Simulation summary

Compound  Symmetry  Case  Method  Remark  Result
amorphous In2O3  -  O atom (bonded to 4 In; 3.08 Å from the defect) at interstitial H (charge -1; as H on metal; nearest metals In at 1.8 Å, In at 2.2 Å, In at 2.8 Å, In at 3.4 Å and In at 3.5 Å)  HSE06 on r²SCAN geometries  such values missed their lab check; a learned potential made the glass; usually not the lowest form at this charge  ¹⁷O NMR quadrupolar coupling parameter C_Q 1.58 MHz
Si0.5Ge0.5(100)-(2×1), with one H on each dimer atom  -  Ru atom (in O3Ru; bonded to 3 O, and to Ge of the surface) of reacted RuO4 (split into O3Ru (on Ge and Si) and O (on Si)), coverage 0.82 per nm²  r²SCAN ΔSCF on r²SCAN+rVV10 geometries  its lab check passed, but had no case like this; one random arrangement of the alloy; its calibration, in a metal, may not carry over; other products may be lower; less sure, as electrons probably drifted into a level that the hole pulls down; less sure for a transition metal in a compound  Ru 3d5/2 core-electron binding energy (CEBE) from the adsorbate-free substrate's vacuum level on a scale anchored to one measured line 287.70 eV
CsCl-type ruthenium aluminide  -  substitutional Cr impurity at the Ru site  r²SCAN  not checked against measurements  trace of the relaxation volume tensor 1.9 Å3; m_loc (solute) 3.0 μ_B; defect-induced change in total magnetic moment 1.2 μ_B; slope of the defect formation energy versus biaxial strain in the (001) plane (tensile positive) -28 meV/%; dE_f/dε (uniaxial stress ∥ [100], tensile ε > 0) -10 meV/%
polar orthorhombic (Pca21) HfO2 with Ba on 3.12% of the cation sites and compensating vacancies on 1.56% of the O sites  -  clamped to the polar phase's (001) plane at +3% biaxial strain, in its own lowest orientation, one quasi-random Hf31BaO63 cell  r²SCAN+rVV10  not checked against measurements  relative energy with respect to the ferroelectric Pca2_1 film -28.7 meV per formula unit
low quartz (silicon dioxide)  -  defect pair of a substitutional B impurity at the Si site and a substitutional P impurity at the Si site, charge 0, C1 symmetry, local vibrational mode: the 4th highest of 6, mainly a stretch of O-P, in a phonon gap  r²SCAN  its lab check passed, but had no case like this  harmonic isotopic shift on replacing ¹⁶O with ¹⁸O at a site 1.58 Å from the defect's P -30.1 cm^-1
wurtzite Al0.75Sc0.25N carrying Hf on the cation sublattice at 8.33% site occupancy and C on the anion sublattice at 8.33% site occupancy  -  zero stress, one Al32Sc12Hf4C4N44 special quasirandom structure (SQS)  r²SCAN+rVV10  this method missed its lab check  electronic dielectric constant in the basal plane 5.29; electronic dielectric constant along [0001] 5.75
clean (0001) facet of Ru  -  reaction acetone → C3H5O* + H* (by C-H scission), 1.01 nm² supercell  r²SCAN+rVV10  this method missed its lab check on barriers  activation energy Ea referenced to the adsorbed state 0.31 eV; apparent barrier (transition state vs. separated reactants) -0.98 eV
low-k organosilicate glass (SiCOH) with a 1:3 CH3:Si ratio (Si30C10O55H30 supercell)  -  reaction Si-CH3 + H2O → Si-OH + CH4 of one molecule with one Si-CH3 bond, at one 1.83 Å bond picked as typical, with the attacked Si bonded to O at 1.61, O at 1.62, O at 1.64 and C at 1.83 Å, and the leaving C to 3 H and 1 Si at angles of 110°, 111° and 112° to the bond, at the transition state  r²SCAN+rVV10  the glass is a bond-switching model  Bader effective charge of the Si being attacked 3.21 e; Bader charge q(C) of the leaving atom -0.64 e; q_Bader(O of the molecule) -1.34 e; net Bader charge on the transferring H 0.49 e
MgO  Fm-3m  interstitial Al  HSE06  a lower state may be missing; a charge may not be stable; this method missed its lab check on levels  0–0 transition energy for hole capture starting from charge state +2 4.46 eV; relaxation energy for hole capture in charge state +2 2.54 eV; average phonon energy ⟨ħω⟩ for hole trapping at a defect of charge +2 49 meV; HR factor S, lower limit (h⁺ capture, charge state +2) 51.3; classical barrier for nonradiative hole capture in charge state +2 0.36 eV; emission peak energy for radiative hole capture in charge state +2 1.92 eV
gaseous S2F2⁺  -  doublet, cation of: disulfur difluoride  ωB97X-D3(BJ)  -  E_ZPE 0.195 eV
gaseous MoHCl2  -  name: dichlorohydridomolybdenum  binary-encounter-Bethe (BEB) theory on Hartree-Fock orbitals with an ωB97M-V threshold  not checked against measurements; Hartree-Fock's electronic state may differ from DFT's  total EI cross section (70 eV) 11.0 Å²; total EI cross section (100 eV) 10.6 Å²; total EI cross section (200 eV) 8.37 Å²; total EI cross section (500 eV) 4.88 Å²; total EI cross section (1000 eV) 2.95 Å²
4H-silicon carbide  P63mc  substitutional Cr impurity at the Si site, 4H polytype, charge -2, spin 2, on the quasi-cubic site of Si, about C3v symmetry, nucleus: Si with 4 C at 1.83 to 1.92 Å, 3.09 Å from the atom with the most spin, mean of 3 alike  DD-PBE0 on HSE06 geometries  -  net unpaired spin inside the atomic Voronoi polyhedron 0.033 electrons
decomposition SiHCl3* → SiCl3* + H* over MnP-structured RhSi (011), Si termination, axes b < a < c  -  -  optB88-vdW//rev-vdW-DF2  not checked against measurements  ΔE_rxn (species adsorbed separately) -0.94 eV
a-InGaZnO (In:Ga:Zn = 1:2:1)  -  Ga atom (bonded to 4 O; 3.25 Å from the defect) at an O vacancy (charge 0; the missing O was bonded to 3 Ga; nearest metals Ga at 1.6 Å, Ga at 1.6 Å, Ga at 2.4 Å, Ga at 3.2 Å and Zn at 3.4 Å)  HSE06 on r²SCAN geometries  such values missed their lab check; a learned potential made the glass  C_Q(⁷¹Ga) -19.9 MHz
non-crystalline AlF3  -  ligand transfer F* + SiCl2(CH3)2 → Cl* + SiFCl(CH3)2, which hands Cl to a top Al atom (originally bonded to 5 F), 1.39 nm² surface cell  HSE06-D3(BJ)//r²SCAN+rVV10  not checked against measurements; one site of one small amorphous model  binding energy of the reactant on the surface before reaction (negative if bound) -1.11 eV; energy of reaction between the separated reactants and the separated products -0.14 eV; reaction energy to the adsorbed products, referenced to the separated reactants, excluding desorption -0.53 eV; energy of the desorbed gaseous product relative to its adsorbed state 0.39 eV
germanium (Ge)  Fd-3m  under uniaxial tension along [221], all other stress components relaxed  r²SCAN  -  energy relative to the unstrained structure at 15% tensile strain 169.2 meV/atom; energy relative to the unstrained structure at 17.5% tensile strain 216.3 meV/atom; energy relative to the unstrained structure at 20% tensile strain 264.6 meV/atom; energy relative to the unstrained structure at 22.5% tensile strain 312.5 meV/atom; energy relative to the unstrained structure at 25% tensile strain 359.3 meV/atom; energy relative to the unstrained structure at 27.5% tensile strain 398.6 meV/atom
antipolar Pbca ZrO2 (010) slab in vacuum (6 cation layers)  -  reference cell for hkl: 10.1 × 5.3 × 5.1 Å, adsorbate loading per face: 2 H2O per 51 Å²  one-shot HSE06 on r²SCAN+rVV10 orbitals and geometries  the same calculation in r2SCAN+rVV10 missed its lab check  surface energy γ (mean of both faces, relative to the crystal and free H2O at 0 K) 0.4 J/m^2; adsorption energy per H2O relative to the bare film (negative if favorable) -1.862 eV
amorphous In-Zn oxide (In:Zn = 1:1)  -  O atom (neighbours Zn at 1.87 Å (which has 4 O), In at 2.08 Å (6 O), In at 2.20 Å (6 O); 2.63 Å from the defect) at an O vacancy (charge +1; the missing O was bonded to 1 In and 3 Zn; nearest metals In at 1.8 Å, Zn at 1.9 Å, Zn at 2.2 Å, Zn at 2.6 Å and Zn at 3.3 Å)  LAK on r²SCAN geometries  not checked against measurements; a learned potential made the glass; it may ionize in a larger cell; this form is never the stable one in HSE06  isotropic hyperfine interaction constant of the ¹⁷O nucleus -51.4 MHz; smallest-magnitude ¹⁷O A-tensor principal component -41.0 MHz; intermediate-magnitude principal value of the ¹⁷O hyperfine tensor -41.2 MHz; oxygen-17 principal hyperfine parameter A of largest magnitude -72.0 MHz
β-Si3N4  P63/m  interstitial Ag, net spin 0 μB at charge +1 and 1 μB at charge 0  r²SCAN  such barriers missed their lab check, and real ones can be far lower  Marcus activation energy for electron capture by the defect in charge state +1 0.04 eV
La-substituted wurtzite Al0.83Sc0.17N (8.33% cation-site substitution)  -  stress-free, single Al36Sc8La4N48 special quasirandom structure, lowest-barrier path found without constraints for polarization reversal in 48 formula units  HSE06 on r²SCAN+rVV10 geometries  -  calculated energy gap (at the transition state) 3.5 eV
diamond cubic Si  Fd-3m  Nb on Si's site, charge +1, Nb relaxed off the site, no free-carrier scattering  PBEsol (partly with r²SCAN force constants) + T-matrix and Boltzmann transport  the same calculation in r2SCAN missed its lab check on dopants that give free carriers; rough, as it's largely extrapolated to long waves; from a small supercell, whose images affect the defect strongly  κ_lat(300 K) at a defect concentration of 1×10²¹ cm⁻³ 20.1 W m-1 K-1
amorphous ZrSiO4 with one added Cu atom  -  averaged over the lowest-energy site in each cell  DD-PBE0 on r²SCAN geometries  not checked against measurements; a learned potential made the glass  (+/2+) CTL above the VBM 3.10 eV
clean Au(111) single-crystal surface  -  ordered monolayer of the thiol C11H25NS (R-SH → RS* + ½ H2, R = 11-aminoundecyl), 5.49 × 10¹⁴ molecules/cm², 2 per cell  optB88-vdW on rev-vdW-DF2 geometries  not checked against measurements; without the metal adatoms that real thiolates bind; without the herringbone reconstruction  SAM formation energy per molecule vs the unfunctionalized surface and gas-phase precursor (negative if exothermic) -1.79 eV
MnP-type nickel monosilicide  Pnma  interstitial B (B_i) diffusion, path: the lowest for long-range travel along one line  RPBE  a rival form or path lies close; not checked against measurements  ΔVm (> 0 if the migration barrier rises under compression) 4.5 Å3; strain derivative of the migration barrier for biaxial strain in the (001) plane (tensile positive) -23 meV/%; strain derivative of the migration barrier for uniaxial stress along [100] (tensile strain positive) -28 meV/%
amorphous Ga2O3 (a-Ga2O3)  -  metal with a share of the trapped electrons at an O vacancy holding one H (charge -1; with two electrons trapped on metals)  HSE06 ΔSCF on r²SCAN geometries  not checked against measurements; a learned potential made the glass; some sites include a lasting rearrangement of the glass; most sites are probably less stable than at charge +1  1σ spread of the Ga 2p core-level binding-energy shift over 22 sites where that atom is Ga 0.32 eV
bare Mo(110) versus amorphous Si3N4 with surface densities of 4.3 nm⁻² NH2 and 4.3 nm⁻² NH  -  initial uptake of bis(tert-butylimido)bis(dimethylamido)molybdenum after the inhibitor aniline (100 Pa; a full layer wherever it stays), precursor gas at 10 Pa  transition-state theory on r²SCAN+rVV10 (no better than guessing on published processes)  this method missed its lab check on sticking probabilities; first steps on ideal surfaces, not a film's selectivity; one patch of a glass that a learned potential made; the slab has a lower form; this approach missed its lab check on selectivity; uptake on Mo(110) is rough  log10 of the Mo(110)/Si3N4 uptake rate ratio at 150 °C -12.8; log10 of the Mo(110)/Si3N4 uptake rate ratio at 250 °C -10.6; log10 of the Mo(110)/Si3N4 uptake rate ratio at 350 °C -9.1
multilayer WS2 (N = 4 layers) in AbA/BcB/CaC/AbA registry  -  stacking listed bottom to top, anions in uppercase, symmetric dual-gate doping, electronic temperature 300 K, fixed atomic positions  rev-vdW-DF2  not checked against measurements  fraction of the doped electrons in layer 1 from the bottom at n = 0.3×10¹³ cm⁻² 0.33; fraction of the doped electrons in layer 2 from the bottom at n = 0.3×10¹³ cm⁻² 0.40; fraction of the doped electrons in layer 3 from the bottom at n = 0.3×10¹³ cm⁻² 0.22; fraction of the doped electrons in layer 4 from the bottom at n = 0.3×10¹³ cm⁻² 0.06; fraction of the doped electrons in layer 1 from the bottom at n = 1×10¹³ cm⁻² 0.32; fraction of the doped electrons in layer 2 from the bottom at n = 1×10¹³ cm⁻² 0.37
gaseous LaMe  -  name: methyllanthanum  ωB97M-V//ωB97X-D3(BJ)  not checked against measurements; spin-contaminated  E(neutral) − E(anion) at the anion's equilibrium geometry 0.55 eV
SH substituting for Se in freestanding monolayer 2H-WSe2  -  -  rev-vdW-DF2  -  favoured charge state q for EF in the middle of the gap 1 e
amorphous Ga-Zn mixed oxide with a molar Ga-to-Zn ratio of 1:2  -  Zn atom (bonded to 4 O; 2.89 Å from the defect) at interstitial H (charge +1; as a hydroxyl; nearest metals Zn at 2.5 Å, Zn at 2.5 Å, Zn at 2.7 Å, Zn at 2.9 Å and Zn at 3.2 Å)  LAK on r²SCAN geometries  such values missed their lab check; a learned potential made the glass; includes a lasting rearrangement of the glass  ⁶⁷Zn quadrupole coupling C_Q (eQV_zz/h) 33.8 MHz
short-circuited W(110)/Hf0.5Zr0.5O2(001)/W(110) capacitor with a polar Pca2_1 film  -  8 cation planes thick, ordered alloy, bcc W strained to fit the film, abrupt single-domain model, polarization counted from cubic fluorite, with 1 O removed for each outermost cation at its top interface, polarized away from the top interface, planes counted from the interface that the polarization points away from  r²SCAN+rVV10  not checked against measurements  layer-averaged cation Bader charge (cation layer 7) 2.66 e; layer-averaged cation Bader charge (cation layer 8) 2.28 e
the gas-phase dissociative ionization e⁻ + SiHMe → SiMe⁺ + H + 2 e⁻  -  -  ωB97M-V//ωB97X-D3(BJ)  not checked against measurements  reaction threshold energy from thermochemistry at 0 K 10.05 eV